Within r2SCAN+rVV10, a top Zr atom (originally bonded to 6 F) carrying 2 CO on β-ZrF4(100) (1.54 nm² cell) is found to have a Bader charge of the Zr atom of 2.87 e, a summed ligand Bader charge of 0.11 e, an outward displacement of the Zr atom of 0.06 Å, a minimum Zr-surface bond length of 2.06 Å and a CN of Zr to the surface (remaining bonds, excluding ligands) of 5. Within r2SCAN+rVV10, a top Zr atom (originally bonded to 6 F) carrying 2 Br (the surface has 2 F fewer) on β-ZrF<sub>4</sub>(-111) surface (1.80 nm^2 surface supercell) (remark: a state may be metastable) is found to have a Bader charge of the Zr atom of 2.66 e, a summed ligand Bader charge of -1.08 e, an outward displacement of the Zr atom of 0.13 Å, a minimum Zr-surface bond length of 2.06 Å and a CN of Zr to the surface (remaining bonds, excluding ligands) of 4.